DFT results

r2SCAN+D3(BJ) predicts that Al$_3$GaN$_4$ (R3m) (fixed InAl$_3$N$_4$ cell) (remark: without LO-TO splitting) has a highest Γ-point phonon frequency of 766 cm-1. rSCAN gives Sn$_2$Ni (Fm$\bar{3}$m) a volume of 20 Å³/atom.